compound  symmetry  case  theory  remark  result
SiH2(SiH3)-Br + HF2⁻ (Si-Br cleavage in water, cluster model of halogen-etched Si)  -  explicit solvation by 3 further H2O, 1 mol dm⁻³ etchant, by an associative mechanism  PBE0-D3(BJ)/SMD//B3LYP-D4  this method missed its lab check  Gibbs energy of the reactant complex relative to the separated reactants (25 °C) 33.9 kJ/mol; Gibbs energy of the intermediate relative to the separated reactants (adduct, 25 °C) -20.2 kJ/mol; Gibbs energy of the second transition state relative to the separated reactants (Si-O forms and Si-Br breaks, 25 °C) 5.2 kJ/mol; Gibbs energy of the product complex relative to the separated reactants (25 °C) -34.0 kJ/mol
Mo(111): SiHOC(CH3)(CHC(CH3)(O))* -> SiOC(CH3)(CHC(CH3)(O))* + H*  -  -  r²SCAN+rVV10//rev-vdW-DF2  not checked against measurements  reaction energy (each species adsorbed separately) -0.25 eV
Ni2LaGe2  I4/mmm  r²SCAN geometry  r²SCAN + Boltzmann transport with a constant relaxation time  this method missed its lab check on Hall coefficients for a constant mean free path  ordinary weak-field Hall coefficient at 295 K (negative if electron-like) (field along a) 2.34 ×10⁻¹⁰ m³/C; ordinary weak-field Hall coefficient at 295 K (negative if electron-like) (field along c) -1.28 ×10⁻¹⁰ m³/C; ordinary weak-field Hall coefficient at 295 K (negative if electron-like) (averaged over directions) 1.13 ×10⁻¹⁰ m³/C
pristine TiN (100) facet  -  surface Ti atom (bonded to 5 N, and to Cl of the adsorbate; 0.1 Å below the adsorbate-free surface's top heavy atom; one of 5 alike) beside intact adsorbed Si2Cl6, areal coverage of 0.86 per square nanometer  r²SCAN on r²SCAN+rVV10 geometries  partly dissociated, with a bond stretched by over 18%  Bader charge of Ti (ground state) 1.87 e; Bader charge of Ti (with the core hole, counting its charge) 1.50 e
wurtzite GaN(0001) capacitor with Co(0001) electrodes under short-circuit boundary conditions  -  8 cation planes thick, hcp Co strained to fit the film, abrupt single-domain model  r²SCAN+rVV10  not checked against measurements; an electrode reconstructed  out-of-plane polarization in the film's middle as a share of the bulk's 101 %
amorphous La2O3 on an amorphous HfO2 substrate  -  Hf atom (bonded to 5 O at 1.93 to 2.08 Å; 3.4 Å into the amorphous HfO2 from the interface) in a stack  PBEsol ΔSCF on HSE06 geometries  atoms' shifts narrowly missed their lab check; one small model of the interface; the frozen core made Hf's shifts 21% too large in test molecules  core-level Hf 4f binding-energy shift (relative to the mean line inside the amorphous HfO2) -0.31 eV; initial-state part of the Hf 4f shift (relative to the mean line inside the amorphous HfO2) -0.42 eV; final-state (screening) part of the Hf 4f shift (relative to the mean line inside the amorphous HfO2) 0.11 eV
AlSb  F-43m  Co on Al's site  r²SCAN+rVV10  -  distance from the Co atom to its nearest neighbour, Sb (charge 0) 2.54 Å; displacement of the Co atom from the lattice site (charge 0) 0.05 Å; distance from the Co atom to its nearest neighbour, Sb (charge -1) 2.56 Å; displacement of the Co atom from the lattice site (charge -1) 0.06 Å; distance from the Co atom to its nearest neighbour, Sb (charge -2) 2.51 Å; displacement of the Co atom from the lattice site (charge -2) 0.10 Å
first saddle point along the path for aqueous-phase Si–N cleavage by OH⁻ in a Si(NH2)(OH)2–NH2 cluster representing silicon nitride  -  3 further explicit waters, etchant at 1 mol/L, associative path; at this point: Si-O forms and H transfer  ωB97M-V/SMD//B3LYP-D4  -  Si-N Wiberg bond order (bond to the leaving group) 0.80; intrinsic atomic orbital charge on the central Si 1.82 e; intrinsic atomic orbital charge on the leaving N -1.06 e; Si-O Wiberg bond order (forming bond) 0.15
NH3* + O* -> NH2* + OH* on Co/Si-terminated CoSi2 (110)  -  -  RPBE//rev-vdW-DF2  the saddle has no imaginary mode on a rigid slab  activation barrier from the separately adsorbed reactants 0.96 eV
In4Ni2Lu5  Pbam  relaxed using the r2SCAN functional, c the shortest axis and b the longest  LAK  -  ballistic conductance per area (across the (111) plane) 0.471 ×10¹⁵ S/m²
interstitial H in amorphous In-Ga-Zn oxide (In:Ga:Zn = 2:1:2)  -  mean over samples  DD-PBE0  a learned potential made the glass; not checked against measurements; some of its traps are shallow in r2SCAN, and may ionise in a larger cell  transition level below conduction band (+1/-1, between each charge's most stable site) -0.41 eV
hydroxylated m-ZrO2(-111) with 4.5 bridging OH/nm²  -  reaction [C2H5O]* + MoO2Cl2 → Cl* + [C2H5O]MoO2Cl at a full inhibitor layer of ethanol (bound by EtOH + OH* → C2H5O* + H2O; 4.5 per nm²), 1.33 nm² surface unit cell, gas-phase pressure of 10 Pa  transition-state theory on r²SCAN+rVV10  not checked against measurements; no saddle was found; other bonds change too; the products lie above the transition state; with estimated vibrations  log10 of the net rate per site in s⁻¹, ignoring competing reactions (250 °C) 1.5; log10 of the net rate per site in s⁻¹, ignoring competing reactions (400 °C) 4.1; log10 of the net rate per site in s⁻¹, ignoring competing reactions (550 °C) 4.1
Si3N4  P63/m  (10-11) surface, β-Si3N4-type structure, 15.9 Å slab, relaxed in the 1×1 cell, cut between atomic planes 0.26 Å apart, with N outermost on both sides, for the Si atom 0.59 Å below the outermost atom  DFT (r2SCAN)  may depend on the slab's thickness  outward displacement from the bulk site -0.30 Å; lateral displacement from the bulk site 0.09 Å; Bader charge 2.92 e; shortest Si-N distance 1.605 Å
reaction Co(acac)3(g) + Al(C2H5)3(g) → CoAl(s) + 15/2 C2H4(g) + 6 CO(g) + 3 H2(g)  -  acac: acetylacetonate  RPBE//rev-vdW-DF2  this method missed its lab check, putting depositions too far uphill  electronic reaction energy 9.28 eV; reaction free energy with each gas at 1 bar (200 °C) -2.61 eV; reaction free energy with each gas at 1 bar (300 °C) -4.76 eV; reaction free energy with each gas at 1 bar (400 °C) -6.90 eV
MgO (magnesium oxide)  -  S_O, total magnetization (μB): 0 for q = +2, 1 for q = +1  hybrid DFT (HSE06)  one vibration describes it poorly; from an extrapolated curve; such values missed their lab check  Huang Rhys factor (charge +2, from the geometry of charge +1) 20
Si (silicon)  -  Ge_Si–C_i center, charge +1, spin 1/2, about Cs symmetry, nucleus: Si with 4 Si at 2.34 to 2.36 Å, 3.28 Å from the atom with the most spin, mean of 2 alike  r²SCAN on HSE06 geometries  sensitive to the k-mesh  net spin on the atom (in its Voronoi cell) 0.036 electrons
V_O near the Al2O3/In0.5Ga0.5As(001) interface (As-terminated In0.5Ga0.5As)  -  4.1 Å into the amorphous Al2O3 from interface 1, the upper As-terminated (001) face of In0.5Ga0.5As against Al2O3, at a site bonded to 3 Al  hybrid DFT (HSE06)  one site in one model; shallow levels aren't counted  stable charge across the gap of In0.5Ga0.5As 0.00 e
hydroxylated α-Al2O3(0001), with 15.3 bridging OH per nm²  -  reaction O-H* + Si2Cl6 → O-Si(SiCl3)Cl2* + HCl (first ligand exchange; SiCl3 = trichlorosilyl), 1.37 nm² cell  RPBE//r²SCAN+rVV10  not checked against measurements; other bonds change too  reaction energy (from the separated reactants to the separated products) 0.84 eV; reaction energy (from the separated reactants to the adsorbed products, before desorption) 0.69 eV; desorption energy of the gaseous product 0.15 eV
amorphous indium-zinc oxide (1:3 In:Zn)  -  O atom (bonded to 3 In and 1 Zn; 2.65 Å from the defect) at interstitial H (charge +1; as a hydroxyl; nearest metals Zn at 2.4 Å, Zn at 2.4 Å, Zn at 2.4 Å, In at 2.5 Å and In at 2.7 Å)  LAK on r²SCAN geometries  such values missed their lab check; a learned potential made the glass; the sign means little, as η is near 1  quadrupole coupling C_Q of ¹⁷O 3.29 MHz
InAs (indium arsenide)  F-43m  Mg substituting for In at the (111) coherent twin boundary, rotation twin, q = -1  PBEsol on r²SCAN geometries  not checked against measurements  segregation energy (on the site nearest the fault plane, negative if bound, from the side of the polar fault on which the guest's energy is lower) -0.005 eV
unsupported w-AlN(10-10) film (P6_3mc, 2 cation layers)  -  bare surfaces  r²SCAN+rVV10  not checked against measurements; it may have no barrier to the lower form; only metastable  mean bond length of N bound to 3 cations (at the surface) 1.79 Å; mean Bader charge of N bound to 3 cations (at the surface) -2.33 e; mean bond length of N bound to 4 cations (at the surface) 1.89 Å; mean Bader charge of N bound to 4 cations (at the surface) -2.42 e
gas-phase ligand exchange Rh(hfac)(CO)2 + Al(CH3)3 → Rh(CH3)(CO)2 + Al(hfac)(CH3)2  -  hfac: hexafluoroacetylacetonate  transition-state theory with Eckart tunneling on PBE0-D3(BJ)//ωB97X-D3(BJ)  not checked against measurements; one step's saddle wasn't found in DFT; overstated, as the saddle lies below the reactants  log10 of the rate constant in cm³ molecule⁻¹ s⁻¹ (100 °C, high-pressure limit) -14.7; log10 of the rate constant in cm³ molecule⁻¹ s⁻¹ (200 °C, high-pressure limit) -14.8; log10 of the rate constant in cm³ molecule⁻¹ s⁻¹ (300 °C, high-pressure limit) -14.9; log10 of the rate constant in cm³ molecule⁻¹ s⁻¹ (400 °C, high-pressure limit) -14.9
Ba on the Al site at the 180° domain boundary on the (10-10) plane in wurtzite AlN  -  zigzag IDB* wall, defect charge q = -1, A_wall = 93 Å² per defect, flat-wall switching path  r²SCAN on r²SCAN+rVV10 geometries  not checked against measurements; uncorrected for its images' field, which can attract the wall  barrier for the wall to step through the defect (easier direction) 3.942 eV; barrier for the wall to step through the defect (harder direction) 4.032 eV; highest overall climb for the wall to pass the defect (easier direction) 4.197 eV; highest overall climb for the wall to pass the defect (harder direction) 4.316 eV
gas-phase ion-pair formation e⁻ + Se(OH)(OiPr) → Se(OH)⁻ + OiPr⁺ (rearranged) + e⁻  -  -  r²SCAN-D4//ωB97X-D3(BJ)  not checked against measurements  thermochemical threshold energy at 0 K 6.37 eV